amorphous In-Ga-Zn oxide (In:Ga:Zn = 10:1:1), O atom (bonded to 2 In and 1 Ga; 2.94 Å from the defect) at an O vacancy holding one H (charge -1; as H on metal; the missing O was bonded to 3 In; nearest metals Ga at 1.6 Å, In at 2.1 Å, In at 2.1 Å, In at 2.2 Å and In at 3.9 Å) by LAK on r2SCAN geometries (remark: such values missed their lab check; a learned potential made the glass; it may ionize in a larger cell; metals trap two of the electrons, and in HSE06 such forms are almost never as stable as charge +1) -> ¹⁷O NMR quadrupolar coupling parameter C_Q 3.78 MHz
amorphous InGaZnO4 of low density (5.24 g/cm³), O atom (bonded to 2 Ga and 1 Zn at 1.84 to 1.97 Å), defect-free, quenched sample 2 by HSE06 on r2SCAN geometries (remark: such values missed their lab check; a learned potential made the glass) -> ¹⁷O NMR quadrupolar coupling parameter C_Q 4.55 MHz
non-crystalline In–Ga–Zn oxide with [In]:[Ga]:[Zn] = 2:1:2, O atom (bonded to 2 In and 2 Zn; to 2 In and 1 Zn without the defect; 3.61 Å from the defect) at interstitial H (charge -1; as H on metal; nearest metals Zn at 1.8 Å, In at 1.9 Å, Zn at 2.4 Å, In at 3.3 Å and Zn at 3.4 Å) by LAK on r2SCAN geometries (remark: such values missed their lab check; a learned potential made the glass; usually not the lowest form at this charge; the sign means little, as η is near 1) -> ¹⁷O NMR quadrupolar coupling parameter C_Q -2.17 MHz
a-In-Zn-O (cation ratio In:Zn = 1:3), O atom (bonded to 4 Zn; 2.03 Å from the defect) at interstitial H (charge -1; as a hydroxyl; nearest metals Zn at 2.3 Å, Zn at 2.5 Å, Zn at 2.6 Å, In at 2.7 Å and Zn at 3.0 Å) by r²SCAN (remark: such values missed their lab check; a learned potential made the glass; it may ionize in a larger cell; metals trap two of the electrons, and in HSE06 such forms are almost never as stable as charge +1) -> ¹⁷O NMR quadrupolar coupling parameter C_Q -2.41 MHz, η (EFG) 0.69
amorphous In2O3, O atom (bonded to 4 In at 2.14 to 2.35 Å), defect-free, quenched sample 1 by LAK on r2SCAN geometries (remark: such values missed their lab check; a learned potential made the glass) -> ¹⁷O NMR quadrupolar coupling parameter C_Q -2.06 MHz
non-crystalline In–Ga–Zn oxide with [In]:[Ga]:[Zn] = 4:2:3, O atom (bonded to 2 In and 2 Zn; 3.67 Å from the defect) at an O vacancy (charge 0; the missing O was bonded to 3 In and 1 Zn; nearest metals In at 1.8 Å, Zn at 1.8 Å, In at 2.5 Å, In at 3.1 Å and Zn at 3.6 Å) by LAK on r2SCAN geometries (remark: such values missed their lab check; a learned potential made the glass) -> ¹⁷O NMR quadrupolar coupling parameter C_Q 2.52 MHz